Calculated properties

LAK on r²SCAN geometries run on non-crystalline In–Ga–Zn oxide with [In]:[Ga]:[Zn] = 3:2:1, O atom (bonded to 2 In and 2 Ga; 2.52 Å from the defect) at an O vacancy (charge +2; the missing O was bonded to 2 In and 1 Ga; nearest metals Ga at 2.1 Å, In at 2.4 Å, In at 2.4 Å, In at 3.5 Å and Ga at 3.7 Å) (remark: such values missed their lab check; a learned potential made the glass; the sign means little, as η is near 1) finished: quadrupole coupling C_Q of ¹⁷O = 2.17 MHz
transition-state theory on r²SCAN+rVV10 run on single Ag adatom on clean GaAs(110) (remark: this method missed its lab check on barriers; a lower route may have been missed; the prefactor is assumed, and may be tenfold off) finished: rate per path of hopping in the easiest direction (25 °C) = 2.1e+08 s⁻¹, rate per path of hopping in the easiest direction (100 °C) = 1.2e+09 s⁻¹, rate per path of hopping in the easiest direction (250 °C) = 8.9e+09 s⁻¹, rate per path of hopping in the easiest direction (400 °C) = 2.7e+10 s⁻¹
LAK on r²SCAN geometries run on amorphous InZnO_x (In/Zn = 1/5), Zn atom (bonded to 4 O; 3.36 Å from the defect) at an O vacancy holding one H (charge -1; as H on metal; the missing O was bonded to 4 Zn; nearest metals Zn at 1.7 Å, Zn at 1.8 Å, Zn at 1.9 Å, Zn at 2.1 Å and Zn at 3.2 Å) (remark: such values missed their lab check; a learned potential made the glass; it may ionize in a larger cell; metals trap two of the electrons, and in HSE06 such forms are almost never as stable as charge +1) finished: quadrupole coupling C_Q of ⁶⁷Zn = 27.3 MHz
RPBE//rev-vdW-DF2 run on CH3 adsorbed on Ru(0001) precovered with 1.9 chd per nm², 1.59 nm² cell, chd: 1,3-cyclohexadiene (remark: the same calculation in rev-vdW-DF2 missed its lab check on clean surfaces) finished: adsorption energy (negative if bound) = -1.56 eV
DD-PBE0 on HSE06 geometries run on monoclinic Ga2O3, Ga-site Mo (MoGa), charge +1, spin 1, on the Ga site with 6 O at a mean 2.00 Å, about C1 symmetry, nucleus: Ga with 4 O at 1.83 to 1.85 Å, 3.38 Å from the atom with the most spin finished: quadrupole coupling eQVzz/h of ⁶⁹Ga = 15.2 MHz, net spin on the atom (in its Voronoi cell) = 0.006 electrons
BEEF-vdW + harmonic transition-state theory on rescaled rev-vdW-DF2 geometries and vibrations run on nitrogen ingress at the Co/Si-terminated (100) face of CoSi, 1.3 N atoms/nm², from its most stable site on the surface to that up to 2.15 Å deep (remark: not checked against measurements) finished: log10 of the rate constant in s⁻¹ (200 °C) = -11.7, log10 of the rate constant in s⁻¹ (300 °C) = -7.4, log10 of the rate constant in s⁻¹ (400 °C) = -4.4
DFT (PBEsol) run on gallium-doped Hf0.75Zr0.25O2 in the polar Pca2_1 phase, Ga on 12.5% of cation sites with compensating V_O on 3.12% of O sites, stress-free, one quasi-random Hf21Zr7Ga4O62 cell (remark: not checked against measurements) finished: lattice constant a = 5.238 Å, lattice constant b = 5.007 Å, lattice constant c = 5.049 Å
RPBE//rev-vdW-DF2 run on the reaction Si2Cl6* → SiCl2SiCl3* + Cl* on Si-terminated tetragonal MoSi2(112) precovered with 4.8 I per nm², 1.24 nm² cell (remark: the barrier may be too high, as the path starts above the reactants' lowest state; the surface itself rearranges; the layer rearranges into a higher form than its reference, and a lower one may exist) finished: energy of the transition state relative to the gas-phase reactant = 3.87 eV
PBEsol + harmonic transition-state theory on rescaled r²SCAN geometries and vibrations run on TaSi2 [P6222], N migration by the interstitial mechanism, in the slowest direction, along [001] (remark: not checked against measurements; a lower path may have been missed) finished: log10 of the diffusivity in m²/s (100 °C) = -20.0, log10 of the diffusivity in m²/s (400 °C) = -13.7, log10 of the diffusivity in m²/s (800 °C) = -10.8, activation energy of diffusion (Arrhenius slope at 400 °C) = 1.05 eV, log10 of the diffusion prefactor D0 in m²/s (400 °C) = -5.9
DD-r²SCAN run on alpha-quartz GeO2 [P3121], Al on Ge's site, net spin 2 μB at charge +1 and 1 μB at charge 0, in a metastable form at charge +1 finished: mass-weighted displacement ΔQ between the charge states (+1/0) = 4.23 amu^½ Å, largest displacement of an atom between the charge states (+1/0) = 0.33 Å
HSE06 hybrid DFT run on O-vacancy defect near the HfO2(100) (orthorhombic)/SiO2 (amorphous) interface, 1.8 Å into the orthorhombic HfO2 from interface 1, at a site bonded to 3 Hf (remark: one site in one model; a metastable level; this method missed its lab check) finished: vertical level above valence band of orthorhombic HfO2 (charge +1 to 0) = 5.02 eV, relaxation energy after the vertical transition (charge +1 to 0) = 1.05 eV, vertical level above valence band of orthorhombic HfO2 (charge 0 to +1) = 2.90 eV, relaxation energy after the vertical transition (charge 0 to +1) = 1.07 eV, mass-weighted displacement ΔQ between the charge states (+1/0) = 3.4 amu^½ Å
r2SCAN meta-GGA run on monoclinic HfO2, Lu–Si defect pair (LuHf–SiHf), charge -1 finished: Bader charge of O (one atom 3.1 Å from the defect's centre) = -1.30 e, Bader charge of O (one atom 3.4 Å from the defect's centre) = -1.37 e, Bader charge of O (one atom 3.7 Å from the defect's centre) = -1.31 e, Bader charge of O (one atom 3.8 Å from the defect's centre) = -1.37 e, Bader charge of Hf (one atom 3.8 Å from the defect's centre) = 2.64 e, Bader charge of O (one atom 3.9 Å from the defect's centre) = -1.30 e
r²SCAN on r²SCAN+rVV10 geometries run on hydroxylated α-cristobalite SiO2(101) (single silanols, 4.9 OH/nm²), O atom (in C9H24N3O3Zr; bonded to 2 O) of the adsorbed product of the step O-Zr(NEtMe)3* + O3 → O-Zr(NEtMe)2(NMeCHMe-OOOH)* (earlier: Zr(NEtMe)4 binds at O-H and loses NEtMe as HNEtMe), coverage 0.61 per nm² (remark: the product may have lower forms; less sure, as electrons probably drifted into a level that the hole pulls down) finished: Bader charge of O (with the core hole, counting its charge) = 0.00 e, adsorbate's gain of Bader electrons with the core hole (which overstates the charge transfer) = 0.09
r2SCAN meta-GGA run on cubic diamond (C), substitutional Ir (IrC), net spin 1 μB at charge 0 and 0 μB at charge -1 (remark: such barriers missed their lab check, and real ones can be far lower) finished: Marcus capture barrier (electron capture at charge 0) = 0.09 eV
PBEsol on rescaled r²SCAN geometries run on HfN [Fm-3m, cubic], freestanding [100]-oriented nanowire, 1.02 nm in diameter,, 32 atoms per repeat, as Hf16N16, 300 K, current along the wire (remark: not checked against measurements) finished: ballistic conductance = 10.3 G₀, ballistic conductance per cross-sectional area = 0.995 ×10¹⁵ S/m², ratio to the bulk's ballistic conductance per area = 0.923, ratio to the bulk's conductivity (at the same constant relaxation time) = 0.545
r²SCAN with HSE06 band edges run on antiferroelectric ZrPbO3, Pb-site Li (LiPb), on the 4g site with 4 O neighbours at a mean 2.50 Å, in the growth that favours it most, with chemical potentials relative to the elements of -2.71 eV for Li and -1.39 eV for Pb (remark: not checked against measurements) finished: formation energy with Fermi level at valence band top (charge +1) = 1.12 eV, formation energy with Fermi level at valence band top (charge -1) = 2.05 eV, formation energy with Fermi level in mid gap = 0.12 eV
HSE06 hybrid DFT run on N dangling bond back-bonded to two Si with F added, near the interface of Si3N4 with the polar faces of GaN, 2.5 Å into the amorphous Si3N4 from interface 2, the N face, (000-1), of GaN against Si3N4 (remark: one site in one model; a lower structure may be missing; the passivant doesn't stay bonded at the defect; the defect moves or rebonds away from this site; this method missed its lab check) finished: transition level above valence band of GaN (+1/0) = 2.34 eV
HSE06-D3//r²SCAN+rVV10 run on EtOH adsorbed on Si(100)-(2×1), with one Br on each dimer atom, coverage 0.85 per nm², intact (remark: not checked against measurements) finished: adsorption energy (negative if bound) = -0.28 eV
HSE06 hybrid DFT run on orthorhombic Hf0.5Zr0.5O2(100) on amorphous SiO2, O atom (bonded to 2 Hf at 2.06 to 2.36 Å and 2 Zr at 2.14 to 2.28 Å; 2.4 Å from the defect's centre; 5.4 Å into the orthorhombic Hf0.5Zr0.5O2 from the interface) at an O vacancy (charge +1; spin moment 1 μB; 4.5 Å into the orthorhombic Hf0.5Zr0.5O2 from the interface) in a stack (remark: one small model of the interface; the alloy is an ordered stand-in) finished: intrinsic-atomic-orbital (IAO) charge of O (ground state) = -0.79 e
HSE06 hybrid DFT run on w-AlN, B–Ca defect pair (BAl–CaAl), charge +1, spin 1, about C1 symmetry, nucleus: Al with 4 N at 1.86 to 1.91 Å, 4.52 Å from the atom with the most spin finished: quadrupole coupling eQVzz/h of ²⁷Al = 6.75 MHz, field-gradient asymmetry η = 0.58, net spin on the atom (in its Voronoi cell) = -0.004 electrons, net s spin on the atom (in its PAW sphere) = -0.003 electrons, net p spin on the atom (in its PAW sphere) = -0.006 electrons, net d spin on the atom (in its PAW sphere) = 0.003 electrons
ωB97M-V//ωB97X-D3(BJ) run on gaseous BMe3(PMe3), name: trimethyl(trimethylphosphine)boron (remark: not checked against measurements) finished: vertical ionization energy = 8.99 eV, adiabatic ionization energy = 8.13 eV
HSE06 on r²SCAN geometries run on non-crystalline In–Ga–Zn oxide with [In]:[Ga]:[Zn] = 1:3:6, O atom (neighbours Ga at 1.88 Å (which has 4 O), Ga at 1.90 Å (3 O), Ga at 1.94 Å (4 O); 3.78 Å from the defect) at an O vacancy holding one H (charge 0; as H on metal; the missing O was bonded to 1 Ga and 3 Zn; nearest metals Zn at 1.8 Å, Zn at 2.0 Å, Ga at 2.2 Å, Zn at 2.5 Å and Zn at 3.2 Å) (remark: not checked against measurements; a learned potential made the glass; this form is never the stable one in HSE06) finished: isotropic ¹⁷O hyperfine coupling = -151 MHz, principal ¹⁷O hyperfine value (smallest in size) = -135 MHz, principal ¹⁷O hyperfine value (middle in size) = -136 MHz, principal ¹⁷O hyperfine value (largest in size) = -183 MHz
r²SCAN+rVV10 run on BiSbTe3 [P2/m, monoclinic], Sb-site Cu (CuSb), an ordered alloy finished: distance from the Cu atom to its nearest neighbour, Te (charge -2) = 2.52 Å, displacement of the Cu atom from the lattice site (charge -2) = 1.24 Å
HSE06 hybrid DFT run on 4H-SiC [P6_3mc, hexagonal], C-site Cl complexed with Si-site vanadium, 4H polytype, charge +1, spin 3/2, on the quasi-cubic site of C and the quasi-cubic site of Si, about Cs symmetry, nucleus: C with 4 Si at 1.86 to 1.89 Å, 6.65 Å from the atom with the most spin, mean of 2 alike finished: isotropic ¹³C hyperfine coupling a = 12.0 MHz, axial ¹³C hyperfine coupling b (A∥ = a + 2b) = 0.43 MHz, net spin on the atom (in its Voronoi cell) = 0.016 electrons, net s spin on the atom (in its PAW sphere) = 0.005 electrons, net p spin on the atom (in its PAW sphere) = 0.006 electrons
r²SCAN+rVV10 run on a single Ti adatom on Ag(111) under 3% of biaxial tension (remark: this method missed its lab check on metal adatoms) finished: adsorption energy from the free atom (negative if bound) = -2.546 eV
CCSD(T) with a fixed core hole on r²SCAN+rVV10 geometries run on gaseous nitrous oxide (N2O), N atom (bonded to N and O), isolated molecule (remark: less sure, as its T1 diagnostic is high) finished: core-level N 1s binding-energy shift (relative to N bonded to 3 H in gaseous NH3) = 7.15 eV
optB88-vdW on rev-vdW-DF2 geometries run on bare RuAl(110), ordered monolayer of the phosphonic acid C11H25O3P (R-PO(OH)2 → RPO3H* + ½ H2, R = undecyl), 3.19 molecules per nm², 2 per cell (remark: this kind of calculation missed its lab check; r2SCAN+rVV10's magnetism here may be an artefact; such changes were mostly too negative; noisy by about 0.05 eV) finished: change in work function on coating = -1.46 eV
G0W0@ωB97X-D3(BJ)//ωB97X-D3(BJ) run on gaseous C6H5I, name: iodobenzene (remark: not checked against measurements) finished: binding energy of occupied level 14 (counted from the highest, with levels of like energy grouped) = 20.1 eV, binding energy of occupied level 15 (counted from the highest, with levels of like energy grouped) = 21.3 eV, binding energy of occupied level 16 (counted from the highest, with levels of like energy grouped) = 24.0 eV, binding energy of occupied level 17 (counted from the highest, with levels of like energy grouped) = 24.1 eV, binding energy of occupied level 18 (counted from the highest, with levels of like energy grouped) = 26.9 eV
RPBE run on Mn in place of Mo at the MoSi2(110) (tetragonal) / TiN(111) (Ti-terminated) coincidence interface, one solute atom per 0.71 nm², matched at 4:9 surface cells, rotated by 0.1°, TiN strained by 0.9% and 0.6% (remark: the same calculation in r2SCAN missed its lab check; an idealized interface, with no sites tried inside the TiN; the conductor would break within itself first) finished: Rice-Wang change in the work of separation per solute atom (negative if embrittling) (solute on the TiN fracture surface) = 1.81 eV
ωB97M-V/SMD//B3LYP-D4 run on Ge–Si bond oxidation in GeH2(OH)-SiH3 (SiGe cluster model) by aqueous H2SO5, 3 further explicit waters, etchant at 1 mol/L, its parts already together, multistep oxidation (remark: this method missed its lab check; the change with temperature is unreliable; ωB97M-V's barriers for Ge and SiGe are far above those from measured etch rates) finished: Gibbs energy barrier at 80 °C (largest rise from the reactants or any minimum reached first) = 93.6 kJ/mol, log10 of the Eyring rate per bond in s⁻¹ (80 °C, 1 mol/L of preassociated etchant) = -1.0, Gibbs energy barrier at 130 °C (largest rise from the reactants or any minimum reached first) = 103.4 kJ/mol, log10 of the Eyring rate per bond in s⁻¹ (130 °C, 1 mol/L of preassociated etchant) = -0.5
harmonic transition-state theory on r²SCAN+rVV10//rev-vdW-DF2 run on the reaction Al(CH3)3* + ZrF4* → Al(CH3)3F* + ZrF3* on Al-terminated D023-ZrAl3(110) (remark: the same calculation in rev-vdW-DF2 missed its lab check on barriers; the barrier may be too low, as DFT didn't follow the whole path) finished: log10 of the forward rate constant in s⁻¹ (200 °C, per site at unit coverages) = -3.7, log10 of the forward rate constant in s⁻¹ (300 °C, per site at unit coverages) = -0.6, log10 of the forward rate constant in s⁻¹ (400 °C, per site at unit coverages) = 1.5, log10 of the backward rate constant in s⁻¹ (300 °C, per site at unit coverages) = 7.4
r2SCAN meta-GGA run on interstitial Rh in amorphous GeSe2, charge 0, mean over cells' lowest sites (remark: a learned potential made the glass; the guest binds to a flaw of the glass in some cells; an electronic state is unsure) finished: Bader charge of Rh = 0.11 e, net spin moment = 1 μB